Calculated properties

At the SCAN level, AlGaRu (Fdd2) (remark: doubtful: it includes the strain energy of another functional's geometry) shows an alloy formation enthalpy from the Fddd parent compounds RuAl$_2$ and RuGa$_2$ of -25.11 meV/atom.